Computed values

According to PBEsol, KSrMg4 intermetallic [F-43m] has a bulk modulus of 22 GPa. According to r2SCAN, ScAl5N6 (scandium aluminum nitride) [P31m] has a bulk modulus of 199 GPa. According to PBEsol, Ca2Au3Ga [Cm] has a bulk modulus of 75 GPa. According to PBEsol, RhIr4Al5 intermetallic [P4/mmm] has a bulk modulus of 240 GPa.